Simulation summary

Calculations on the reaction Ru(CH2CHCH2)2(cod)* → Ru(CH2CHCH2)(CH2CHCH)(cod)* + H* on Ru(0001) precovered with 10.1 H per nm² (1.59 nm² cell, cod: 1,5-cyclooctadiene) with optB88-vdW//rev-vdW-DF2 (remark: the same calculation in rev-vdW-DF2 missed its lab check on clean surfaces' barriers; the search may have missed a lower arrangement of the layer; the barrier may be too low, as DFT didn't follow the whole path) yield an energy barrier for the surface reaction from the adsorbed initial state of 0.49 eV and an ETS(covered) − ETS(clean), both relative to the gas phase of 0.36 eV.

With r2SCAN on HSE06 geometries, we obtain for the Y_Al–Zr_Al pair in α-Al2O3 (space group R-3c) (charge -1, spin 1, about C1 symmetry, nucleus: O with 3 Al at 1.82 to 2.06 Å and 1 Y at 2.23 Å, 3.34 Å from the atom with the most spin) (remark: in a test radical the isotropic part was over 25% off the all-electron value) a Fermi contact hyperfine coupling a_iso of ¹⁷O of -5.90 MHz and a ¹⁷O anisotropic hfi parameter (A∥ − a)/2 of -1.66 MHz.

With r2SCAN with a full core hole, we obtain for an O atom (neighbours Ga at 1.85 Å (which has 4 O), Zn at 1.92 Å (5 O), In at 2.39 Å (5 O), In at 2.43 Å (6 O)) in amorphous In-Ga-Zn oxide (In:Ga:Zn = 3:2:1) (defect-free, quenched sample 8, 1 eV broadening, energy scale calibrated to ZnO's measured peak) (remark: not checked against measurements; a learned potential made the glass) an O K-edge absorption cross section at the 1st of 3 peaks of 0.83 Mb, a peak absorption cross section at the oxygen K edge (2nd peak out of 3) of 0.86 Mb and an O K-edge XANES peak cross-section (peak 3 of 3) of 0.83 Mb.

Calculations on the reaction Mo((CH3)3CN)2Cl2* → Mo(CH3C(CH2)(CH3)N)((CH3)3CN)Cl2* + H* on Mo(110) precovered with 9.1 CO per nm² (surface cell area 1.75 nm²) with optB88-vdW//rev-vdW-DF2 (remark: the same calculation in rev-vdW-DF2 missed its lab check on clean surfaces' barriers; the surface itself rearranges; the layer rearranges into a higher form than its reference, and a lower one may exist; any barrier to entering the layer is left out) yield an apparent activation barrier, referenced to the gas-phase reactant of -1.50 eV.